Formula	System	Method	Remark	Result
disordered RuO2 on Ru(0001) with an OH density of 3.8 nm⁻² (ruthenium native-oxide model)	full inhibitor layer of 3-hexyne (bound by hexyne → C6H10*), 1.57 nm² cell, 0.6 molecules per nm²	r²SCAN+rVV10	one more molecule would fit; one patch of a glass that a learned potential made	surface work function 4.62 eV
bare amorphous HfO2	tetrakis(tert-butoxo)hafnium adsorbed, 1.19 nm² cell	optB88-vdW//r²SCAN+rVV10	not checked against measurements; crowded by its periodic images; one patch of a glass that a learned potential made	adsorption energy of the intact molecule, negative when bound -3.67 eV
copper native-oxide model Cu2O(100) (5.6 bridging OH nm⁻²) with the O-MoOF3* formed by O-H* + MoOF4 → O-MoOF3* + HF	reaction MoOF3* + H2 → MoHOF2* + HF, 1.43 nm² cell, gas at 10 Pa	transition-state theory on r²SCAN+rVV10	not checked against measurements; the precursor's own reaction is doubtful	log10 of the desorption rate constant of the gaseous product in s⁻¹ at 250 °C 11.0; log10 of the probability of reaction per gas-surface collision at 250 °C -13.7
bare Co(0001)	reaction [C3H9O3Si]* + HfCl4 → Cl* + [C3H9O3Si]HfCl3* at a full inhibitor layer of trimethoxy(propyl)silane (bound by Si(nPr)(OMe)3 → SiC6H15O3* + ½ H2; 1.4 per nm²), less one molecule per cell,, 1.47 nm² cell	r²SCAN+rVV10	not checked against measurements	energy of the adsorbed products relative to the separated reactants -2.85 eV
a-SiO2 (F coverage: 4.1 nm⁻²)	tetrakis(ethylmethylamido)hafnium adsorbed, 1.45 nm² cell, gas at 10 Pa	transition-state theory on HSE06-D3(BJ)//r²SCAN+rVV10	not checked against measurements; one patch of a glass that a learned potential made; the slab has a lower form	base-10 logarithm of the equilibrium fractional coverage of the intact adsorbate at 250 °C, without reactions -7.1
Ru(0001) (clean surface)	tris(acetylacetonato)rhodium adsorbed on a full inhibitor layer of aniline (bound by aniline → C6H6N* + ½ H2; 1.9 per nm²), less one molecule per cell,, 1.57 nm² cell, gas at 10 Pa	transition-state theory on optB88-vdW//r²SCAN+rVV10	not checked against measurements; with estimated vibrations	base-10 logarithm of the equilibrium fractional coverage of the intact adsorbate at 250 °C, without reactions -2.7
native oxide of molybdenum, modeled as amorphous MoO3 with 4.1 OH per nm²	(1-ethyl-1,4-cyclohexadiene)(ethylbenzene)ruthenium adsorbed, 1.46 nm² cell, gas at 10 Pa	transition-state theory on rev-vdW-DF2//r²SCAN+rVV10	not checked against measurements; one patch of a glass that a learned potential made	base-10 logarithm of the equilibrium fractional coverage of the intact adsorbate at 250 °C, without reactions 0.0
bare W(110)	(cyclopentadienyl)tris(dimethylamido)zirconium adsorbed on a full inhibitor layer of aniline (bound by aniline → C6H6N* + ½ H2; 2.7 per nm²), less one molecule per cell,, 1.48 nm² cell, gas at 10 Pa	transition-state theory on r²SCAN+rVV10	not checked against measurements; with estimated vibrations	base-10 logarithm of the equilibrium fractional coverage of the intact adsorbate at 250 °C, without reactions -2.2
a-InGaZnO4 (6.9 OH/nm²)	reaction O-H* + RuCp2 → O-Ru(C5H5)* + CpH (RuCp2 = bis(cyclopentadienyl)ruthenium), 1.16 nm² cell	r²SCAN+rVV10	this method missed its lab check on barriers; one patch of a glass that a learned potential made; the slab has a lower form	ETS − EIS, with the adsorbed state as initial state (IS) 1.94 eV; TS energy relative to separated reactants 0.92 eV
clean TiN(100)	reaction Mn(EtCp)2 → C14H17Mn* + H* (by C-H scission, on the surface's metal atoms; Mn(EtCp)2 = bis(ethylcyclopentadienyl)manganese), 1.16 nm² cell, gas at 10 Pa	transition-state theory on optB88-vdW//r²SCAN+rVV10	r2SCAN+rVV10 missed its lab check on sticking probabilities; assumes that the H is carried off; crowded by its periodic images; the adsorbed molecule has a nearly broken bond; the gas's spin state is unsure; the product is barely a minimum; with estimated vibrations	lg(r_net / s⁻¹) per site, competing pathways excluded, T = 150 °C 4.2; lg(r_net / s⁻¹) per site, competing pathways excluded, T = 250 °C 4.2; lg(r_net / s⁻¹) per site, competing pathways excluded, T = 350 °C 4.1; lg(r_net / s⁻¹) per site, competing pathways excluded, T = 450 °C 4.1
bare Mo(110)	reaction C3H7Si* → C3H7* + Si* at a full inhibitor layer of trichloro(propyl)silane (bound by Si(nPr)Cl3 → SiC3H7* + 3 Cl*; 2.0 per nm²), 1.54 nm² cell	transition-state theory on optB88-vdW//r²SCAN+rVV10	r2SCAN+rVV10 missed its lab check on layers' densities and losses; other bonds change too; the product can fall back, so it assumes a further step that takes 1 s; the products may lie far above their lowest places; with estimated vibrations	lg(r_net / s⁻¹) per site, competing pathways excluded, T = 150 °C -15.3; lg(r_net / s⁻¹) per site, competing pathways excluded, T = 250 °C -12.4; lg(r_net / s⁻¹) per site, competing pathways excluded, T = 350 °C -10.4; lg(r_net / s⁻¹) per site, competing pathways excluded, T = 450 °C -9.0
amorphous Si3N4 with 4.3 NH2 and 4.3 NH per nm², carrying the product of N-H* + Ru(acac)2(CO)2 → N-Ru(acac)(CO)2* + Hacac	H2 adsorbed, 2.33 nm² cell	ωB97M-V//r²SCAN+rVV10	not checked against measurements; one patch of a glass that a learned potential made; the precursor's own reaction is doubtful; the slab has a lower form	adsorption energy of the intact molecule, negative when bound -0.63 eV
Cu(110) (clean surface)	reaction Ru(EtCp)2 → Ru(EtCp)* + EtCp* (Ru(EtCp)2 = bis(ethylcyclopentadienyl)ruthenium), 1.08 nm² cell	rev-vdW-DF2//r²SCAN+rVV10	r2SCAN+rVV10 missed its lab check on barriers; the saddle covers only part of the step	TS energy relative to separated reactants 0.21 eV
Si(100)-(2×1), with one H on each dimer atom, carrying the product of Si-H* + MoO2Cl2 → Si-MoO2Cl* + HCl (with one of its O inserted into a bond of the surface)	reaction MoOCl(μ-O)* + H2 → MoHO(μ-O)* + HCl, 1.18 nm² cell	HSE06-D3(BJ)//r²SCAN+rVV10	not checked against measurements; a barrierless path may exist; a lower path may exist; a spin crossing wasn't calculated; a structure isn't fully relaxed; the precursor's own reaction is doubtful	TS energy relative to separated reactants 1.08 eV
Ir(111) (clean surface)	tetrakis(dimethylamido)hafnium adsorbed, 1.02 nm² cell	transition-state theory on rev-vdW-DF2//r²SCAN+rVV10	this method missed its lab check on desorption	Arrhenius activation energy for molecular desorption (250 °C) 3.29 eV; log10 of the molecular desorption rate constant in s⁻¹ at 150 °C -15.2; log10 of the molecular desorption rate constant in s⁻¹ at 250 °C -7.7; log10 of the molecular desorption rate constant in s⁻¹ at 350 °C -2.6; log10 of the molecular desorption rate constant in s⁻¹ at 450 °C 1.0
amorphous WO3 with 4.1 OH per nm² (a model of tungsten's native oxide)	tetrakis(dimethylamido)hafnium adsorbed on a full inhibitor layer of butylphosphonic acid (bound by BuPO3H2 + OH* → PC4H10O3* + H2O; 1.4 per nm²), 1.46 nm² cell	transition-state theory on HSE06-D3(BJ)//r²SCAN+rVV10	not checked against measurements; one patch of a glass that a learned potential made; with estimated vibrations	log10 of the molecular desorption rate constant in s⁻¹ at 150 °C 12.6
a-Al2O3 (7.2 OH/nm²)	reaction O-[C4H12NSi]* + MoO2(acac)2 → O-MoO(acac)2(O[C4H12NSi])* (MoO2(acac)2 = bis(acetylacetonato)dioxomolybdenum) at a full inhibitor layer of bis(dimethylamino)dimethylsilane (bound by SiMe2(NMe2)2 + H* → SiC4H12N* + C2H7N; 1.8 per nm²), 1.11 nm² cell, gas at 10 Pa	transition-state theory on optB88-vdW//r²SCAN+rVV10	not checked against measurements; crowded by its periodic images; one patch of a glass that a learned potential made; the slab has a lower form; with estimated vibrations	log k (base 10, k in s⁻¹) for the surface reaction from the adsorbed state at 250 °C -14.1
native cobalt oxide, modelled as wurtzite CoO(0001) with 5.7 bridging OH/nm²	reaction O-H* + Ru(tmm)(CO)3 → O-Ru(CO)3(tmm·H)* (Ru(tmm)(CO)3 = tricarbonyl(trimethylenemethane)ruthenium) at a full inhibitor layer of 3-hexyne (bound by hexyne + H* → C6H11*; 2.8 per nm²), 1.40 nm² cell	HSE06-D3(BJ)//r²SCAN+rVV10	not checked against measurements; from a constrained structure, not a true saddle	TS energy relative to separated reactants 3.39 eV; ETS − EIS, with the adsorbed state as initial state (IS) 3.76 eV; TS energy on the inhibited surface relative to that on the uninhibited surface, each at its best site 3.02 eV
bare Pt(111)	reaction C2H3O2* + H2O → AcOH + OH* at a full inhibitor layer of acetic acid (bound by AcOH → C2H3O2* + ½ H2; 7.2 per nm²), 1.67 nm² cell, gas at 10 Pa	transition-state theory on rev-vdW-DF2//r²SCAN+rVV10	r2SCAN+rVV10 missed its lab check on layers' densities and losses; a higher saddle may lie on the way	log10(k_rev/s⁻¹) at 250 °C 6.1; log10 of the probability of reaction per gas-surface collision at 250 °C -6.6